compound, symmetry, functional, result
LiScS2, R-3m, r2SCAN + spin-orbit coupling, spin-orbit split-off energy 0.096 eV; VB spin splitting 0.00 meV; valence-band spin-splitting coefficient α 0.00 eV Å; conduction band spin-splitting energy 0.00 meV; conduction-band spin-splitting coefficient α 0.00 eV Å
6H-A phase of Ba3NiSb2O9, -, r2SCAN+U, in-plane (ab) electron effective mass 0.39 m₀; effective electron mass in the c direction 0.36 m₀
Sc2CoPd, #123, DFT-r2SCAN, interband part of Im ε(ω) at a photon energy of 3 eV 10; interband part of Im ε(ω) at a photon energy of 5 eV 7.8
SrIrO4, #15, r2SCAN shifted to the HSE06 gap, 589 nm index of refraction with vibration direction approximately normal to (100) 2.72; RI at 589 nm (along b) 3.60; principal index of refraction at λ = 589 nm with vibration direction 5° from c 3.76
K2ZnCoF6, P4/mmm, r2SCAN+U, shortest Zn–F bond length 2.02 angstrom; shortest Co–F bond length 2.03 angstrom; shortest K–F bond length 2.86 angstrom
K3BaPu2O9, #8, DFT-r2SCAN, "mh at 2° to [100] 7.0 m₀; b-axis hole mass mh,b 7.3 m₀"
VFe2Pt8, #12, DFT-r2SCAN, total magnetic moment per atom 0.60 μ_B/atom
Mg8Sn, #139, DFT-r2SCAN, small-sphere absorption in water over the 400–700 nm range 6.4 μm²/μm³; small-sphere absorption in water over the 700–1350 nm range 1.8 μm²/μm³
Cs3MnBr7, P4/mbm, r2SCAN+U+rVV10, in-plane (ab) electron effective mass 32 m₀; effective electron mass in the c direction 1.5 m₀
KPbInF6, #74, r2SCAN shifted to the HSE06 gap, zero-frequency electronic refractive index 1.55; high-frequency dielectric constant 2.39; refractive index at 589 nm 1.56; birefringence Δn at long wavelengths 0.022; birefringence at 589 nm 0.024; reciprocal dispersive power 44
yttrium oxytungstate, #19, DFT-r2SCAN, effective mass of electrons along the crystallographic a axis 5.0 m₀; electron effective mass along b 25 m₀; effective electron mass in the c direction 26 m₀
YWO4Cl, #12, DFT-r2SCAN, shortest W–O bond length 1.76 angstrom; shortest Y–O bond length 2.28 angstrom; shortest Y–Cl bond length 2.72 angstrom
Mg3AsP, #11, DFT-HSE06, computed band gap 2.16 eV
Na2HgGeS4, #82, r2SCAN+rVV10, splitting of the top two valence bands 0.28 eV
Ni3(P2O7)2, #1, r2SCAN+U, total magnetic moment per atom 0.00 μ_B/atom
wolframite-type NiMoO4, P2/c, r2SCAN+U shifted to the HSE06 gap, "direct absorption onset at α = 1 μm⁻¹ 3.36 eV; computed absorption edge offset above Eg 0.08 eV; direct absorption onset at α = 10 μm⁻¹ 3.58 eV; direct optical absorption coefficient α at λ = 589 nm 0.00 per μm; ideal solar cell efficiency η (thickness L = 0.5 μm, direct absorption) 1.9 %"